According to r2SCAN+rVV10, RaNbO₃ [Cmcm, no. 63] has a ρ of 8.48 g/cm^3, an energy above the lowest-energy combination of other phases of 42 meV per atom, a cohesive energy of 6.45 eV atom⁻¹ and a total DOS at the Fermi energy of 0.24 per eV per atom.